Simulation summary

compound & space group & system & theory & lowest optical phonon at the zone centre (negative if imaginary) [cm⁻¹] \\
\hline
LiAlCl$_4$ (lithium aluminum chloride) & - & 2D sheet, on the lattice of LiGaCl4 & GGA-PBE & 101.1 \\
La2MnCoO6 & R-3 & - & PET-OMat-S (machine-learned potential) & 56.91 \\
trigonal GaB$_2$N$_2$P & P3m1, No. 156 & - & PET-OMat-S (machine-learned potential) & 108.8 \\
In2NS & R-3m & - & PET-OMat-S (machine-learned potential) & 92.39 \\
zinc-blende GaN & F-43m & -2.4% biaxial strain in the (110) plane & PW91 & 578.0 \\
cubic perovskite MoCaO$_3$ & - & at 12 GPa & GGA-PBE & 29.97 \\
trigonal InAl$_2$N$_3$ (indium aluminum nitride) & P3m1, No. 156 & +3% uniaxial strain along [11-20] & PET-OMat-S (machine-learned potential) & 111.2 \\
hexagonal MoSeTe & P$\bar{6}$m2, No. 187 & - & rev-vdW-DF2 & 26.52 \\